DFT results

DFT (r2SCAN) gives orthorhombic La2ZnO4 [Cmce] a volume of 14.0 Å³/atom.
r2SCAN+rVV10 predicts that the NbSb2(20-1)/ZrSiS(001) interface has a work of separation of 0.509 J/m², a shortest distance across of 3.20 Å and a contact potential of 0.0988 eV.
HSE06 + SOC predicts that the junction between ZnxCd1−xSe (x = 0.4375) and Zn0.1875Cd0.1875Mg0.625S0.3125Se0.6875, pseudomorphic on InP(001) has an electron barrier from the first layer into the second of 0.634 eV, a hole barrier from the first layer into the second of 0.571 eV, a calculated first layer's gap of 1.68 eV and a calculated second layer's gap of 2.89 eV.
r2SCAN+rVV10 predicts that the Sc3InN(100)/As2Te3(201) interface has a shortest distance across of 2.61 Å and an interface dipole of -1.32 eV.
DFT (r2SCAN) gives the Dy/AlP(110) interface an interface energy of -2.36 J/m².
r2SCAN+rVV10 predicts that the GaAs(110)/KTaO3(110) interface has a work of separation of 0.977 J/m², a shortest distance across of 1.99 Å and an interface dipole of 1.23 eV.
r2SCAN+rVV10 predicts that a WSe2/BiITe van der Waals heterostructure has a binding energy of 14.0 meV/Å², a spacing of 3.63 Å and an interface dipole of -0.0140 eV.
r2SCAN+rVV10 with HSE06 band edges gives the PdSe(001)/GaP(100) heterojunction a valence offset (film less substrate) of -0.240 eV and a conduction offset (film less substrate) of -1.54 eV.
r2SCAN+rVV10 gives HfNCl on PtTe2 a binding energy of 12.6 meV/Å², a spacing of 3.61 Å and an interface dipole of -0.151 eV.
r2SCAN+rVV10 predicts that monolayer SnSe2 on NbC(100) has a unrelaxed work of separation of 1.08 J/m², a spacing of 2.74 Å, a work function of the contact of 3.78 eV and a change of vacuum level on adding the sheet of 1.17 eV.
r2SCAN+rVV10 with HSE06 band edges gives the Ba2ZnN2(101)/InSe(0001) [P-6m2] heterojunction a valence offset (film less substrate) of 0.845 eV and a conduction offset (film less substrate) of 0.927 eV.
r2SCAN+rVV10 gives the V(110)/Nd2O2Se(01-11) interface (remark: this method failed a lab check: work of separation) a work of separation of 1.82 J/m².
r2SCAN+rVV10 gives the BeS(110)/Ge(110) interface a work of separation of 0.744 J/m², a shortest distance across of 2.31 Å and an interface dipole of 0.134 eV.
Experimentally, Au on HfO2 has a Schottky barrier for electrons of 3.7 eV (ALD film on (100) Si, internal photoemission). r2SCAN+rVV10 with HSE06 band edges gives an Au(111) coating on HfO2(101) (tetragonal zirconia structure) an electron barrier of 2.90 eV.
HSE06 + SOC gives Si/Si0.125Ge0.875 on Si0.5Ge0.5(001) an electron barrier from the first layer into the second of 0.641 eV, a hole barrier from the first layer into the second of -0.657 eV, a calculated first layer's gap of 0.793 eV and a calculated second layer's gap of 0.777 eV.
HSE06 with r2SCAN's spin-orbit shift gives a MgBr2/ZrSeS van der Waals heterostructure a calculated lower sheet's gap of 1.38 eV and a calculated upper sheet's gap of 5.90 eV.